Within DD-r2SCANH, CaMg3O4 in Pm-3m is found to have an excess of the least direct gap over the band gap by DD-r2SCANH of 0.00 eV. Within DFT-r2SCAN, TaNbFeOsSb2 in Pmm2 is found to have a volume of 18.6 Å³ per atom. Na3Li3Lu4O9 in P21/m was studied in DFT-HSE06, where its calculated least direct gap equals 4.59 eV and its density equals 6.62 g/cm³. Zr4N3 (100) in I4/mmm, #139 was studied in DFT-r2SCAN, where its surface energy equals 1.59 J/m². Zn2SiO4 (zinc silicate) in Fddd, #70 was studied in DFT-r2SCAN, where its net moment equals 0.00 μB per atom. Within DFT-r2SCAN, Zr2AsTe in P6_3/mmc, #194 is found to have a density of 7.03 g/cm³, an energy above competing phases of -11 meV/atom and a states at Fermi level of 0.42 per eV per atom. Within DFT-r2SCAN, TiZn3Si in P4/nmm is found to have a shear modulus of 27 GPa and a Young's modulus of 76 GPa. Th2Al2O5S2 in I4/mmm, #139 was studied in DFT-r2SCAN, where its bulk modulus equals 131 GPa. Within r2SCANh, LaNb7O19 in P321 is found to have a net moment of 0.00 μB per atom. InNb6Mg in Pm-3, #200 was studied in DFT-r2SCAN, where its density equals 7.81 g/cm³, its energy above competing phases equals 148 meV/atom, its cohesive energy equals 5.24 eV/atom and its states at Fermi level equals 1.32 per eV per atom. Within DFT-r2SCAN, GaVO4 (gallium vanadate) in P3_121, #152 (remark: without LO-TO splitting) is found to have a top optical phonon of 996 cm⁻¹. Bi4Pb7Se13 in C2/m, #12 was studied in Boltzmann equation in r2SCAN+rVV10, where its share of the lattice thermal conductivity that is tunnelling between modes at 300 K by the Boltzmann equation in r2SCAN equals 42.00 %, its ratio of the best direction's lattice thermal conductivity to the worst's at 300 K by the Boltzmann equation in r2SCAN equals 2.59, its lattice thermal conductivity in its worst direction at 300 K by the Boltzmann equation in r2SCAN equals 0.36 W/(m K), its mean width of the phonons, as a share of their frequency, at 300 K by the Boltzmann equation in r2SCAN equals 6.31 % and its mean lattice thermal conductivity at 300 K by the Boltzmann equation in r2SCAN equals 0.64 W/(m K). Within r2SCAN+rVV10, Al4As2S3 in Cc, #9 is found to have a density of 2.92 g/cm³ and a cohesive energy of 4.31 eV/atom. Ag11ScLi2B4 in P-3m1, #164 was studied in DFT-PBEsol, where its net moment equals 0.00 μB per atom. Be2Cu3B6O14 in P-43m, #215 was studied in r2SCAN+U (remark: the magnetic order is undecided), where its net moment equals 0.00 μB per atom. Within DFT-r2SCAN, Ti3Mn4Co5Ge4 in R3m is found to have a bulk modulus of 169 GPa.